Computed values

HSE run on zinc-blende Si0.5Ge0.5, vanadium interstitial, an ordered alloy, charge +2, spin 3/2, about Td symmetry, nucleus: Si with 4 Ge at 2.40 Å, 6.07 Å from the atom with the most spin, mean of 12 alike (remark: the isotropic part lacks core polarization) finished: A_iso(²⁹Si) = -0.91 MHz, axial component b of the ²⁹Si hyperfine tensor (A∥ = a + 2b) = -0.17 MHz
HSE06 ΔSCF on r2SCAN+rVV10 geometries run on hydroxylated monoclinic HfO2(001), with 7.6 bridging OH per nm², C atom (in C8H25N4Sn; bonded to 3 H and N; one of 8 alike) of reacted Sn(NMe2)4 (turned into C8H25N4Sn (with H from the slab, on Hf and O)), coverage 0.95 per nm² (remark: not checked against measurements; other products may be lower) finished: C 1s BE shift vs. C bonded to 3 H and N in Sn(NMe2)4(g) = 0.01 eV